Computed values

Task: estimate the DFT-r2SCAN result for a Zn atom (neighbours O at 1.90, 1.98 and 2.00 Å; nearest metal Zn at 2.80 Å; 1.89 Å from the defect) with the most spin in its sphere at an O vacancy with one H 2.7 Å away (charge 0; as H on metal; the missing O was bonded to 1 In and 3 Zn; the metals nearest to the vacant site are Zn at 1.9 Å, Zn at 2.0 Å, In at 2.2 Å, Zn at 2.2 Å and Zn at 3.1 Å) in amorphous In-Ga-Zn oxide (In:Ga:Zn = 5:1:6) (remark: a learned potential made the glass; it may ionize in a larger cell; this form is never the stable one in HSE06).
Answer: net s spin on the atom (in its PAW sphere) 0.054 electrons, net p spin on the atom (in its PAW sphere) 0.042 electrons and net d spin on the atom (in its PAW sphere) 0.006 electrons

Task: estimate the DFT-r2SCAN result for an H atom (neighbours Ga at 1.58 Å (which has 3 O); nearest O at 2.79 and 2.84 Å) at an O vacancy holding one H (charge 0; as H on metal; the missing O was bonded to 3 Ga; nearest metals Ga at 2.2 Å, Ga at 2.3 Å, Ga at 2.4 Å, Ga at 2.7 Å and Zn at 3.0 Å) in amorphous Ga-Zn oxide (Ga:Zn = 2:1) (remark: a learned potential made the glass; this form is never the stable one in HSE06).
Answer: net s spin on the atom (in its PAW sphere) 0.009 electrons

Q: What does LAK on r2SCAN geometries give for an In atom (neighbours O at 2.07, 2.08, 2.15 and 2.18 Å; nearest metal In at 3.16 Å; 1.89 Å from the defect) with the most spin in its sphere at an O vacancy with one H 4.0 Å away (charge 0; as H on metal; the missing O was bonded to 3 In and 1 Ga; the metals nearest to the vacant site are In at 1.8 Å, In at 1.9 Å, In at 2.5 Å, In at 3.3 Å and In at 3.4 Å) in amorphous mixed oxide of indium, gallium and zinc in the atomic proportions 4:1:1 (remark: a learned potential made the glass; it may ionize in a larger cell; this form is never the stable one in HSE06)?
A: The net s spin on the atom (in its PAW sphere) is 0.060 electrons, the net p spin on the atom (in its PAW sphere) is 0.054 electrons and the net d spin on the atom (in its PAW sphere) is 0.009 electrons.

Q: What does LAK on r2SCAN geometries give for an H atom (neighbours Ga at 1.56 Å (which has 3 O), Ga at 2.17 Å (5 O); nearest O at 2.47 and 2.60 Å) at an O vacancy holding one H (charge 0; as H on metal; the missing O was bonded to 4 Ga; nearest metals Ga at 1.7 Å, Ga at 2.2 Å, Ga at 2.2 Å, Ga at 2.3 Å and Ga at 3.4 Å) in amorphous Ga2O3 (remark: a learned potential made the glass; this form is never the stable one in HSE06)?
A: The net s spin on the atom (in its PAW sphere) is 0.009 electrons.

Task: estimate the HSE06 on r2SCAN geometries result for an O atom (neighbours Ga at 1.92 Å (which has 5 O), In at 2.18 Å (4 O), In at 2.35 Å (6 O), In at 2.36 Å (6 O); 4.12 Å from the defect) at an O vacancy with one H 2.5 Å away (charge 0; as H on metal; the missing O was bonded to 2 In and 2 Zn; the metals nearest to the vacant site are In at 2.3 Å, Zn at 2.4 Å, Zn at 2.4 Å, In at 2.8 Å and Zn at 2.9 Å) in amorphous InGaZnO4 (remark: a learned potential made the glass; it may ionize in a larger cell; this form is never the stable one in HSE06).
Answer: net s spin on the atom (in its PAW sphere) 0.015 electrons and net p spin on the atom (in its PAW sphere) 0.047 electrons

Task: estimate the LAK on r2SCAN geometries result for an H atom (neighbours Ga at 1.54 Å (which has 3 O); nearest O at 2.64 and 2.77 Å) at an O vacancy with one H 2.3 Å away (charge 0; as H on metal; the missing O was bonded to 2 Ga and 1 Zn; the metals nearest to the vacant site are Ga at 1.6 Å, Zn at 2.6 Å, Ga at 2.9 Å, Zn at 3.4 Å and Ga at 3.4 Å) in amorphous mixed oxide of indium, gallium and zinc in the atomic proportions 2:3:1 (remark: a learned potential made the glass; this form is never the stable one in HSE06).
Answer: net s spin on the atom (in its PAW sphere) 0.010 electrons

Task: estimate the LAK on r2SCAN geometries result for a Ga atom (neighbours O at 1.85, 1.94, 1.98 and 2.09 Å; H at 1.69 Å; nearest metal Zn at 2.82 Å; 1.69 Å from the defect) at an O vacancy holding one H (charge 0; as H on metal; the missing O was bonded to 2 In and 1 Zn; nearest metals Zn at 1.9 Å, In at 1.9 Å, In at 2.9 Å, In at 2.9 Å and Ga at 3.2 Å) in amorphous mixed oxide of indium, gallium and zinc in the atomic proportions 4:2:3 (remark: a learned potential made the glass; this form is never the stable one in HSE06).
Answer: net s spin on the atom (in its PAW sphere) 0.013 electrons, net p spin on the atom (in its PAW sphere) 0.020 electrons and net d spin on the atom (in its PAW sphere) 0.006 electrons

Task: estimate the HSE06 on r2SCAN geometries result for a Ga atom (neighbours O at 1.84, 1.90 and 1.96 Å; nearest metal Zn at 3.18 Å; 1.79 Å from the defect) with the most spin in its sphere at an O vacancy holding one H (charge 0; as H on metal; the missing O was bonded to 1 In, 1 Ga and 1 Zn; nearest metals Ga at 1.8 Å, Zn at 2.2 Å, In at 2.5 Å, Zn at 3.2 Å and Ga at 3.2 Å) in amorphous In-Ga-Zn oxide (In:Ga:Zn = 1:2:1) (remark: a learned potential made the glass; this form is never the stable one in HSE06).
Answer: net s spin on the atom (in its PAW sphere) 0.151 electrons, net p spin on the atom (in its PAW sphere) 0.097 electrons and net d spin on the atom (in its PAW sphere) 0.007 electrons

Task: estimate the DFT-r2SCAN result for an O atom (neighbours In at 2.16 Å (which has 4 O), In at 2.31 Å (6 O), In at 2.33 Å (5 O), In at 2.59 Å (5 O), In at 2.62 Å (5 O); 2.99 Å from the defect) at an O vacancy (charge +1; the missing O was bonded to 3 In; nearest metals In at 2.2 Å, In at 2.3 Å, In at 2.8 Å, Zn at 3.6 Å and In at 3.7 Å) in amorphous In-Ga-Zn oxide (In:Ga:Zn = 10:1:1) (remark: a learned potential made the glass; it may ionize in a larger cell; this form is never the stable one in HSE06).
Answer: net s spin on the atom (in its PAW sphere) 0.009 electrons and net p spin on the atom (in its PAW sphere) 0.078 electrons

Task: estimate the LAK on r2SCAN geometries result for a Zn atom (neighbours O at 1.89 and 1.95 Å; nearest metal Zn at 2.65 Å; 2.07 Å from the defect) with the most spin in its sphere at an O vacancy holding one H (charge 0; as H on metal; the missing O was bonded to 4 Zn; nearest metals Zn at 1.9 Å, Zn at 2.0 Å, Zn at 2.1 Å, Zn at 2.4 Å and Zn at 3.6 Å) in amorphous Ga-Zn-O with Ga:Zn = 1:5 (remark: a learned potential made the glass; this form is never the stable one in HSE06).
Answer: net s spin on the atom (in its PAW sphere) 0.099 electrons, net p spin on the atom (in its PAW sphere) 0.069 electrons and net d spin on the atom (in its PAW sphere) 0.006 electrons

Task: estimate the DFT-r2SCAN result for an O atom (neighbours Ga at 1.90 Å (which has 4 O), Zn at 1.99 Å (3 O), Zn at 2.12 Å (4 O), Ga at 2.34 Å (4 O); 2.42 Å from the defect) at an O vacancy (charge +1; the missing O was bonded to 2 Ga and 1 Zn; nearest metals Ga at 1.7 Å, Zn at 1.7 Å, Ga at 2.9 Å, Ga at 3.1 Å and Ga at 3.3 Å) in amorphous mixed oxide of indium, gallium and zinc in the atomic proportions 1:4:1 (remark: a learned potential made the glass; this form is never the stable one in HSE06).
Answer: net s spin on the atom (in its PAW sphere) 0.017 electrons and net p spin on the atom (in its PAW sphere) 0.115 electrons

Q: What does LAK on r2SCAN geometries give for an O atom (neighbours Ga at 1.85 Å (which has 3 O), In at 2.04 Å (6 O), In at 2.28 Å (6 O); 3.04 Å from the defect) at an O vacancy holding one H (charge 0; as H on metal; the missing O was bonded to 2 In, 1 Ga and 1 Zn; nearest metals Zn at 1.9 Å, Ga at 2.0 Å, In at 2.5 Å, In at 3.0 Å and In at 3.6 Å) in amorphous In-Ga-Zn oxide (In:Ga:Zn = 3:2:1) (remark: a learned potential made the glass; it may ionize in a larger cell; this form is never the stable one in HSE06)?
A: The net s spin on the atom (in its PAW sphere) is 0.008 electrons and the net p spin on the atom (in its PAW sphere) is 0.041 electrons.

Q: What does HSE06 on r2SCAN geometries give for an In atom (neighbours O at 2.07, 2.09, 2.12, 2.13 and 2.16 Å; nearest metal In at 3.16 Å; 5.01 Å from the defect) at an O vacancy holding one H (charge 0; as H on metal; the missing O was bonded to 2 Ga and 1 Zn; nearest metals Ga at 2.0 Å, Zn at 2.0 Å, Ga at 2.1 Å, Ga at 3.4 Å and Zn at 3.9 Å) in amorphous mixed oxide of indium, gallium and zinc in the atomic proportions 1:3:2 (remark: a learned potential made the glass; this form is never the stable one in HSE06)?
A: The net s spin on the atom (in its PAW sphere) is 0.006 electrons, the net p spin on the atom (in its PAW sphere) is 0.004 electrons and the net d spin on the atom (in its PAW sphere) is 0.001 electrons.

Q: What does DFT-r2SCAN give for an H atom (neighbours Ga at 1.69 Å (which has 3 O), Zn at 1.76 Å (3 O); nearest O at 2.62 and 2.73 Å) at an O vacancy holding one H (charge 0; as H on metal; the missing O was bonded to 1 In, 1 Ga and 2 Zn; nearest metals Ga at 1.9 Å, Zn at 2.0 Å, Zn at 2.3 Å, In at 2.8 Å and Ga at 3.6 Å) in amorphous mixed oxide of indium, gallium and zinc in the atomic proportions 1:3:6 (remark: a learned potential made the glass; it may ionize in a larger cell; this form is never the stable one in HSE06)?
A: The net s spin on the atom (in its PAW sphere) is 0.003 electrons.

Q: What does HSE06 on r2SCAN geometries give for a Ga atom (neighbours O at 1.81, 1.83 and 1.83 Å; nearest metal Zn at 2.91 Å; 1.77 Å from the defect) with the most spin in its sphere at an O vacancy with one H 4.0 Å away (charge 0; as H on metal; the missing O was bonded to 2 In and 2 Zn; the metals nearest to the vacant site are Ga at 1.8 Å, In at 2.0 Å, Zn at 2.1 Å, Zn at 2.8 Å and Zn at 3.3 Å) in amorphous mixed oxide of indium, gallium and zinc in the atomic proportions 1:1:2 (remark: a learned potential made the glass; this form is never the stable one in HSE06)?
A: The net s spin on the atom (in its PAW sphere) is 0.045 electrons, the net p spin on the atom (in its PAW sphere) is 0.075 electrons and the net d spin on the atom (in its PAW sphere) is 0.018 electrons.

Task: estimate the LAK on r2SCAN geometries result for an O atom (neighbours Ga at 1.88 Å (which has 3 O), Ga at 1.91 Å (4 O), Ga at 2.04 Å (4 O); 2.8 Å from the defect) at an O vacancy holding one H (charge 0; as H on metal; the missing O was bonded to 2 Ga and 1 Zn; nearest metals Ga at 1.8 Å, Zn at 2.0 Å, Ga at 2.2 Å, Ga at 2.6 Å and Ga at 2.8 Å) in amorphous Ga-Zn-O with Ga:Zn = 5:1 (remark: a learned potential made the glass; it may ionize in a larger cell; this form is never the stable one in HSE06).
Answer: net s spin on the atom (in its PAW sphere) 0.014 electrons and net p spin on the atom (in its PAW sphere) 0.069 electrons